MgCdO2 (Pmmn) by MS0 (remark: doubtful: it includes the strain energy of another functional's geometry) -> formation energy per atom -1.93 eV atom⁻¹
Nb2Co7 (C2/m), (001) facet, 5.8 Å slab by DFT (PBEsol) -> WF 4.94 eV
Hf4S4Se3Te (P3m1), As incorporated on the S sublattice (As_S) (site 1 of 4), substitution level 1/12 by r²SCAN+D3(BJ) -> electronic density of states near the Fermi level (within about 0.4 eV) 0.165 states/eV per atom
HfVO4 (C2/m) by DFT (PBEsol) -> G_VRH 51.27 GPa, polycrystalline Young's modulus (Hill) 138.2 GPa, maximum local spin moment 0.754 μ_B, Poisson's ratio from the Hill-averaged bulk and shear moduli 0.348, longitudinal sound speed in the polycrystalline material 5.897 km/s, transverse sound velocity v_t of the polycrystalline aggregate 2.847 km/s
Y5Ge3 (P6_3/mcm), Cd incorporated on the Ge sublattice (Cd_Ge), substitution level 1/12 by DFT (r2SCAN) -> energy of substitution 2.14 eV
GeSi3C (R3m), Co incorporated on the Si sublattice (Co_Si) (site 3 of 6), substitution level 1/18 by DFT (r2SCAN) -> lattice parameter a 3.432 Å, unit cell dimension c 45.70 Å, mean dopant-site bond length (CN = 4) 2.224 Å, relative change in volume per atom -5.910 %
Ti3NbFe2 (P4/mmm), (110) facet, 6.2 Å slab by hybrid DFT (HSE06) -> calculated E_g 0.00 eV
CdAt2 (P-3m1) by TPSS -> conduction-band effective mass 0.14 mₑ
Ga2S2Se (I4_1md), neutral vacant Ga site (Va_Ga), 40-atom supercell by r²SCAN+D4 (remark: doubtful) -> calculated widest gap in the density of states around E_F 1.459 eV
Sc5Sb4S (I4/mmm), (001) surface, 14.2 Å film by r²SCAN+D3(BJ)-ATM+SOC (remark: doubtful: it includes the strain energy of another functional's geometry) -> surface formation energy 0.76 J/m2
In2Ga2S3Te3, sheet by DFT (PBEsol) (remark: doubtful) -> conduction band minimum below the vacuum level 4.90 eV
YIn6 (P4/nbm), (101) facet, 7.7 Å slab by DFT (LDA) (remark: doubtful: it includes the strain energy of another functional's geometry) -> surface formation energy 0.65 J/m2
CuAs2Se (P3m1), freestanding sheet, 2-layer by DFT (r2SCAN) (remark: doubtful) -> WF 4.35 eV
BaSbAs (P3m1), Si incorporated on the As sublattice (Si_As), substitution level 1/9 by hybrid DFT (HSE06) (remark: doubtful: it includes the strain energy of another functional's geometry) -> energy of substitution 1.00 eV
GeO2, (001)-cut slab, around 10 angstroms thick, outermost oxygen swapped out for selenium by DFT (r2SCAN) -> WF 4.86 eV
Li2SiSe3 (Cmc21) by DFT (LDA) (remark: doubtful) -> orientationally averaged effective hole mass (harmonic average) 0.502 mₑ